Calculated properties

Formula; System; Functional; Remark; Result
an O vacancy in amorphous In-Ga oxide (In:Ga = 1:1); mean over sites; HSE06 (relaxed in HSE06); "a learned potential made the glass; not checked against measurements; the RPA puts such levels lower in energy; some of its traps are shallow in r2SCAN, and may ionise in a larger cell"; (+2/0) level's depth below the conduction band minimum -0.27 eV
interstitial O2 molecule in a-GaZnO with Ga:Zn = 5:1; void-adjacent site whose q = 0 configuration is triplet O2 with neither O metal-bound; HSE06; "a learned potential made the glass; not checked against measurements, and a related check on crystals missed; one site in one model"; "(0/-2) level's depth below the conduction band minimum 1.04 eV; (0/-1) level's depth below the conduction band minimum 1.22 eV"
amorphous InGaZnO4 containing an O_i defect; at a site where it rests at charge 0 as a peroxide ion, with O bonded to Ga at 2.04 Å, Zn at 2.16 Å, In at 2.27 Å, and O bonded to Ga at 2.06 Å, Ga at 2.15 Å, In at 2.42 Å; DD-PBE0; "a learned potential made the glass; not checked against measurements, and a related check on crystals missed; one site in one model; includes a lasting rearrangement of the glass"; (0/-2) level's depth below the conduction band minimum 1.39 eV
N-doped amorphous Ga-Zn-O (one N_O, Ga:Zn = 1:2); averaged across sites; r²SCAN; "a learned potential made the glass; not checked against measurements, and a related check on crystals missed; the RPA puts such levels lower in energy"; (+1/-1) level's depth below the conduction band minimum 1.01 eV
hydrogen interstitial defect in amorphous In-W-Zn oxide of metal composition In:W:Zn = 3:1:2; S2 (155-atom structural model); HISS; "a learned potential made the glass; not checked against measurements"; "thermodynamic transition level (+1/-1) below EC (most favorable site per charge state, only hydride configurations at q = -1) 0.11 eV; (+1/-1) charge transition level below the conduction band minimum, between the most stable site of each charge state 0.64 eV"